Computed values

Task: estimate the r²SCAN+U result for copper oxide (Cu8O7) (I-4m2).
Answer: P(EF) -100 %